Calculated properties

| Formula | Symmetry | Theory | Computed band gap [eV] |
|---|---|---|---|
| orthorhombic Zr₂CoIr₃In₂ | C222 | HSEsol | 0.00 |
| SrCa5Ga4As8 | C2 | HISS | 1.52 |